Task: estimate the PBEsol on HSE06 geometries result for the Ti_{Al}–Hᵢ center in wurtzite AlN (#186) (charge -2, spin 1, about Cs symmetry, nucleus: Al with 4 N at 1.82 to 1.91 Å, 3.07 Å from the atom with the most spin, mean of 2 alike) (remark: the isotropic part lacks core polarization).
Answer: isotropic hyperfine parameter a for ²⁷Al 13.8 MHz and b(²⁷Al) = (A_∥ − A_iso)/2 0.49 MHz

Task: estimate the DD-PBE0 on HSE06 geometries result for the Ga_{Al}–V_{Al} center in θ-Al₂O₃ (charge -2, spin 1/2, on the Al site with 4 O at a mean 1.77 Å and the Al site with 4 O at a mean 1.77 Å, about C1 symmetry, nucleus: Al with 6 O at 1.84 to 2.05 Å, 1.89 Å from the atom with the most spin) (remark: the isotropic part lacks core polarization).
Answer: isotropic hyperfine parameter a for ²⁷Al -25.1 MHz and b(²⁷Al) = (A_∥ − A_iso)/2 1.19 MHz